At the r2SCAN meta-GGA level, the (100) surface of CuMg7O8 (space group P4/mmm) (ending in Mg4O4 over CuMg3O4) shows an E$_{vac}$ − E$_{F}$ of 3.62 eV.
According to r2SCAN meta-GGA, the (100) face of Pu$_{2}$C$_{3}$ (plutonium sesquicarbide) (space group I$\bar{4}$3d) (top layer half a plane of C, then Pu$_{2}$C) has an E$_{vac}$ − E$_{F}$ of 2.71 eV.
At the r2SCAN+rVV10 level, a Bi$_{4}$CaIn$_{3}$(20$\bar{1}$) slab (space group C2/m) (top layer In, then Bi) shows an E$_{vac}$ − E$_{F}$ of 4.16 eV.
According to r2SCAN meta-GGA, a Ga$_{3}$RhY$_{2}$(20$\bar{1}$) slab (space group Cm) (top layer Y, then Ga) has an E$_{vac}$ − E$_{F}$ of 3.32 eV.
At the r2SCAN meta-GGA level, the (101) surface of LiPd2Tl (space group I4/mmm) (ending in half a plane of Li over Pd) shows an E$_{vac}$ − E$_{F}$ of 3.32 eV.
At the r2SCAN meta-GGA level, a La$_{3}$Sn$_{7}$(001) slab (space group Cmmm) (top layer 5 Sn, then La$_{3}$Sn$_{2}$) shows an E$_{vac}$ − E$_{F}$ of 4.54 eV.
According to r2SCAN meta-GGA, an Al$_{2}$Sn$_{2}$Sr$_{3}$(011) slab (space group Immm) (top layer Sr, then Sr and Sn) has an E$_{vac}$ − E$_{F}$ of 2.88 eV.
According to r2SCAN meta-GGA, the (001) surface of SmIrSb (space group Pnma) (ending in IrSb over Sm) has an E$_{vac}$ − E$_{F}$ of 4.32 eV.
At the r2SCAN meta-GGA level, a quadruple perovskite Cu$_{3}$Mn$_{4}$O$_{12}$Y(211) slab (top layer O, then CuMn (out of YCuMn$_{2}$) and O) shows an E$_{vac}$ − E$_{F}$ of 5.70 eV.
According to r2SCAN meta-GGA, an Ir$_{2}$Mg(10$\bar{1}$0) slab (space group P6$_{3}$/mmc) (top layer Mg$_{2}$Ir, then 2 Ir) has an E$_{vac}$ − E$_{F}$ of 4.19 eV.
At the r2SCAN meta-GGA level, a Pt$_{2}$ScSn$_{2}$V(001) slab (space group Pmn2$_{1}$) (top layer half a plane of Pt, then ScVSn$_{2}$) shows an E$_{vac}$ − E$_{F}$ of 4.09 eV.
At the r2SCAN+rVV10 level, an AgInSeTe(10$\bar{1}$1) slab (space group R3m) (top layer Ag, then Te) shows an E$_{vac}$ − E$_{F}$ of 5.32 eV.